Simulation summary

1. CsAuC2 (space group P4/mmm): PET-MAD-S 1.6 (machine-learned potential) E_form 0.08 eV atom⁻¹
2. MoVTe4 (space group P-3m1): DFT (r2SCAN) largest local magnetic moment (spin contribution) 1.245 Bohr magnetons
3. Co3Pd3Ni (space group R3m): PET-OMat-S (machine-learned potential) V/N 13.0 Å³/atom
4. Sr3Ga4 (space group Immm): DFT (r2SCAN) DOS within ~0.2 eV of EF 0.608 states/eV per atom
5. ScNi8P2 (space group C2/m), (001) surface plane, t_film = 20.2 Å: vdW-DF3-opt1 (remark: doubtful: it includes the strain energy of another functional's geometry) surface energy 2.20 J m-2
6. CuSiF6 (space group P-1), O substituting for F (site 1 of 3), 16.7% O: WC total spin moment per cell 2 Bohr magnetons, largest local magnetic moment (spin contribution) 0.785 Bohr magnetons
7. Pb4Cd2Se5Te (space group P-3m1), (10-10) surface, 11.0 Å film: DFT-PBEsol E_vac − E_CBM 4.43 eV
8. HfTiPt2Se8 (space group P2/m), neutral platinum vacancy defect (VPt) (site 1 of 2), 24-atom supercell, elemental reference states: SCAN (remark: doubtful: it includes the strain energy of another functional's geometry) ΔEf 3.91 eV